DFT results

HfSe [I4₁md] was studied in MS-B86bl, where its cell volume per atom equals 19 Å³ per atom.